Calculated properties

At the ωB97M-V/SMD//B3LYP-D4 level, aqueous oxidation of a corner SiF-Si linkage in an H-terminated 10-atom Si cluster that represents the (111) surface, by the ClO⁻ ion (3 additional explicit water molecules, 1 M etchant, stepwise oxidation) (remark: this method missed its lab check; the vibrations don't confirm a saddle; only the oxidant's O transfer was searched, and its Cl transfer may be much faster) shows a ΔG‡(25 °C, largest rise from reactants or any earlier minimum) of 40.9 kJ mol⁻¹, a log10 of the Eyring rate constant per bond (s⁻¹) at 25 °C and 1 M etchant of 5.6 and a common logarithm of the per-bond second-order rate constant k2 in L mol⁻¹ s⁻¹ (Eyring theory, 25 °C, infinite dilution) of 5.6.